Rb6H2ICl3 (C2/m, No. 12); r2SCAN+rVV10; electrons per atom (filled shells, Cl 3p): 5.8; band centre from the valence band top (filled shells, Cl 3p): -2.45 eV
SrCaN (C2/m, No. 12); r2SCAN+rVV10; electrons per atom (filled shells, N 2p): 4.9; band centre from the Fermi level (filled shells, N 2p): -1.95 eV
Be4H7Cl (Pmn21); r2SCAN; electrons per atom (filled shells, H 1s): 1.1; band centre from the valence band top (filled shells, H 1s): -2.22 eV; electrons per atom (filled shells, Cl 3p): 5.3; band centre from the valence band top (filled shells, Cl 3p): -1.64 eV
Ti4GeC3 MAX phase; r2SCAN; electrons per atom (filled shells, Ti 3d): 2.8; band centre from the Fermi level (filled shells, Ti 3d): -3.10 eV; electrons per atom (filled shells, Ge 4s): 1.5; band centre from the Fermi level (filled shells, Ge 4s): -8.78 eV; electrons per atom (filled shells, Ge 4p): 2.9; band centre from the Fermi level (filled shells, Ge 4p): -3.24 eV
Ca3Ge2N2 (P21/m); r2SCAN; electrons per atom (filled shells, Ge 4s): 1.5; band centre from the Fermi level (filled shells, Ge 4s): -8.14 eV; electrons per atom (filled shells, Ge 4p): 2.8; band centre from the Fermi level (filled shells, Ge 4p): -2.70 eV; electrons per atom (filled shells, N 2p): 4.6; band centre from the Fermi level (filled shells, N 2p): -2.78 eV
Y2Ni4In3 (Cmce, No. 64); r2SCAN; electrons per atom (filled shells, Y 4d): 2.1; band centre from the Fermi level (filled shells, Y 4d): -2.42 eV; electrons per atom (filled shells, Ni 3d): 8.9; band centre from the Fermi level (filled shells, Ni 3d): -1.78 eV; electrons per atom (filled shells, In 5s): 1.1; band centre from the Fermi level (filled shells, In 5s): -6.27 eV
Cs2TlRhF6 (Fm-3m); r2SCAN; electrons per atom (filled shells, Rh 4d): 7.1; band centre from the valence band top (filled shells, Rh 4d): -1.64 eV; electrons per atom (filled shells, F 2p): 5.6; band centre from the valence band top (filled shells, F 2p): -4.01 eV
Na2SrUF8 (I-4m2, No. 119); r2SCAN+U; electrons per atom (filled shells, U 6d): 1.1; band centre from the valence band top (filled shells, U 6d): -5.49 eV; electrons per atom (filled shells, U 5f): 2.6; band centre from the valence band top (filled shells, U 5f): -1.06 eV; electrons per atom (filled shells, F 2p): 5.6; band centre from the valence band top (filled shells, F 2p): -4.43 eV
Ag2PdRuF8 (P-1, No. 2); r2SCAN; electrons per atom (filled shells, Ag 4d): 9.9; band centre from the valence band top (filled shells, Ag 4d): -1.18 eV; electrons per atom (filled shells, Pd 4d): 8.5; band centre from the valence band top (filled shells, Pd 4d): -1.35 eV; electrons per atom (filled shells, Ru 4d): 5.6; band centre from the valence band top (filled shells, Ru 4d): -3.82 eV
Y3Rh2Ge7 (Cmmm, No. 65); r2SCAN; electrons per atom (filled shells, Y 4d): 2.1; band centre from the Fermi level (filled shells, Y 4d): -2.90 eV; electrons per atom (filled shells, Rh 4d): 8.4; band centre from the Fermi level (filled shells, Rh 4d): -3.34 eV; electrons per atom (filled shells, Ge 4s): 1.4; band centre from the Fermi level (filled shells, Ge 4s): -8.78 eV
Hf4WIn3 (P4/mmm, No. 123); r2SCAN; electrons per atom (filled shells, In 5p): 2.3; band centre from the Fermi level (filled shells, In 5p): -3.15 eV
Sn(SeO3)2 (P21/c); r2SCAN; electrons per atom (filled shells, Sn 5s): 0.6; band centre from the valence band top (filled shells, Sn 5s): -7.32 eV; electrons per atom (filled shells, Sn 5p): 1.0; band centre from the valence band top (filled shells, Sn 5p): -4.85 eV; electrons per atom (filled shells, Se 4p): 2.1; band centre from the valence band top (filled shells, Se 4p): -4.64 eV
Ra2Cu2AmNbO8 (P4/mmm, No. 123); r2SCAN+U; electrons per atom (filled shells, Cu 3d): 9.3; band centre from the Fermi level (filled shells, Cu 3d): -4.52 eV; electrons per atom (filled shells, Am 6d): 1.3; band centre from the Fermi level (filled shells, Am 6d): -4.46 eV; electrons per atom (filled shells, Am 5f): 6.2; band centre from the Fermi level (filled shells, Am 5f): -0.80 eV
PrSeF (P4/nmm, No. 129); r2SCAN; electrons per atom (filled shells, Pr 5d): 1.5; band centre from the valence band top (filled shells, Pr 5d): -3.41 eV; electrons per atom (filled shells, Se 4p): 4.7; band centre from the valence band top (filled shells, Se 4p): -1.71 eV; electrons per atom (filled shells, F 2p): 5.6; band centre from the valence band top (filled shells, F 2p): -5.91 eV
Ce2C2Cl (C2/c); r2SCAN; electrons per atom (filled shells, Ce 5d): 1.9; band centre from the Fermi level (filled shells, Ce 5d): -3.27 eV; electrons per atom (filled shells, Ce 4f): 1.1; band centre from the Fermi level (filled shells, Ce 4f): -0.37 eV; electrons per atom (filled shells, C 2p): 3.0; band centre from the Fermi level (filled shells, C 2p): -3.82 eV
Zr3NiAs2 (Pnma, No. 62); r2SCAN; electrons per atom (filled shells, Zr 4d): 3.2; band centre from the Fermi level (filled shells, Zr 4d): -2.30 eV; electrons per atom (filled shells, Ni 3d): 8.8; band centre from the Fermi level (filled shells, Ni 3d): -2.49 eV; electrons per atom (filled shells, As 4s): 1.5; band centre from the Fermi level (filled shells, As 4s): -12.19 eV
YPd5As (P4/mmm, No. 123); r2SCAN; electrons per atom (filled shells, Y 4d): 1.9; band centre from the Fermi level (filled shells, Y 4d): -3.18 eV; electrons per atom (filled shells, Pd 4d): 9.3; band centre from the Fermi level (filled shells, Pd 4d): -3.27 eV; electrons per atom (filled shells, As 4s): 1.6; band centre from the Fermi level (filled shells, As 4s): -12.40 eV
Ba2ErInS5 (Cmc21); r2SCAN+rVV10; electrons per atom (filled shells, Ba 5p): 6.0; band centre from the valence band top (filled shells, Ba 5p): -11.61 eV; electrons per atom (filled shells, Er 5d): 1.8; electrons per atom (filled shells, In 5s): 0.9; band centre from the valence band top (filled shells, In 5s): -6.16 eV; electrons per atom (filled shells, In 5p): 1.6
BaSrAgGe3 (Fmmm, No. 69); r2SCAN; electrons per atom (filled shells, Ba 5p): 6.0; band centre from the Fermi level (filled shells, Ba 5p): -13.97 eV; electrons per atom (filled shells, Ag 4d): 9.8; band centre from the Fermi level (filled shells, Ag 4d): -5.48 eV; electrons per atom (filled shells, Ge 4s): 1.5; band centre from the Fermi level (filled shells, Ge 4s): -8.83 eV
CaPt2Al3 (P6/mmm, No. 191); r2SCAN; electrons per atom (filled shells, Pt 5d): 9.1; band centre from the Fermi level (filled shells, Pt 5d): -4.03 eV; electrons per atom (filled shells, Al 3p): 2.4; band centre from the Fermi level (filled shells, Al 3p): -3.71 eV
MgAg6Al3 (P2_1/m, No. 11); r2SCAN; electrons per atom (filled shells, Ag 4d): 9.8; band centre from the Fermi level (filled shells, Ag 4d): -5.72 eV; electrons per atom (filled shells, Al 3p): 2.6; band centre from the Fermi level (filled shells, Al 3p): -3.94 eV
epidote (Ca2FeAl2Si3O12(OH)); r2SCAN+U; electrons per atom (filled shells, Si 3p): 0.9; band centre from the valence band top (filled shells, Si 3p): -4.65 eV; electrons per atom (filled shells, O 2p): 5.2; band centre from the valence band top (filled shells, O 2p): -3.01 eV
ZrFeAl3 (Pnma, No. 62); r2SCAN; electrons per atom (filled shells, Zr 4d): 3.1; band centre from the Fermi level (filled shells, Zr 4d): -1.99 eV; electrons per atom (filled shells, Fe 3d): 7.0; band centre from the Fermi level (filled shells, Fe 3d): -2.16 eV; electrons per atom (filled shells, Al 3p): 2.3; band centre from the Fermi level (filled shells, Al 3p): -3.49 eV
GdCuAl3 (I4mm); r2SCAN; electrons per atom (filled shells, Al 3p): 2.3; band centre from the Fermi level (filled shells, Al 3p): -3.18 eV
Co4InO8 (Cm, No. 8); r2SCAN+U; electrons per atom (filled shells, Co 3d): 7.1; band centre from the valence band top (filled shells, Co 3d): -2.38 eV; electrons per atom (filled shells, In 5s): 0.5; band centre from the valence band top (filled shells, In 5s): -5.49 eV; electrons per atom (filled shells, In 5p): 0.7; band centre from the valence band top (filled shells, In 5p): -4.36 eV
La2CrO6 (C2/c, No. 15); r2SCAN; electrons per atom (filled shells, La 5d): 1.1; band centre from the valence band top (filled shells, La 5d): -1.83 eV; electrons per atom (filled shells, La 4f): 0.2; band centre from the valence band top (filled shells, La 4f): -0.95 eV; electrons per atom (filled shells, Cr 3d): 3.9; band centre from the valence band top (filled shells, Cr 3d): -4.47 eV
Mn3Ni9Ga4 (P4/mmm, No. 123); r2SCAN; electrons per atom (filled shells, Mn 3d): 5.6; band centre from the Fermi level (filled shells, Mn 3d): -3.00 eV; electrons per atom (filled shells, Ni 3d): 8.9; band centre from the Fermi level (filled shells, Ni 3d): -2.30 eV; electrons per atom (filled shells, Ga 4s): 1.3; band centre from the Fermi level (filled shells, Ga 4s): -7.80 eV
C24H20N2O6 (P-1); r2SCAN+rVV10; electrons per atom (filled shells, C 2p): 2.7; band centre from the valence band top (filled shells, C 2p): -5.00 eV; electrons per atom (filled shells, H 1s): 0.6; band centre from the valence band top (filled shells, H 1s): -6.18 eV; electrons per atom (filled shells, O 2p): 4.7; band centre from the valence band top (filled shells, O 2p): -4.21 eV
BaNpMoO6 (C2, No. 5); r2SCAN+U; electrons per atom (filled shells, Ba 5p): 5.9; band centre from the valence band top (filled shells, Ba 5p): -11.82 eV; electrons per atom (filled shells, Np 6d): 1.6; band centre from the valence band top (filled shells, Np 6d): -4.86 eV; electrons per atom (filled shells, Np 5f): 3.6; band centre from the valence band top (filled shells, Np 5f): -2.69 eV
C10H14MgN4O8 (P-1); r2SCAN+rVV10; electrons per atom (filled shells, C 2p): 2.6; band centre from the valence band top (filled shells, C 2p): -4.87 eV; electrons per atom (filled shells, O 2p): 4.9; band centre from the valence band top (filled shells, O 2p): -2.76 eV; electrons per atom (filled shells, N 2p): 3.4; band centre from the valence band top (filled shells, N 2p): -3.83 eV
ThBrF3 (Pnma, No. 62); r2SCAN; electrons per atom (filled shells, F 2p): 5.4; band centre from the valence band top (filled shells, F 2p): -4.44 eV
Mg2NiAs2 (P6_3/mmc, No. 194); r2SCAN; electrons per atom (filled shells, Ni 3d): 8.9; band centre from the Fermi level (filled shells, Ni 3d): -2.10 eV; electrons per atom (filled shells, As 4s): 1.8; band centre from the Fermi level (filled shells, As 4s): -11.40 eV; electrons per atom (filled shells, As 4p): 4.5; band centre from the Fermi level (filled shells, As 4p): -3.41 eV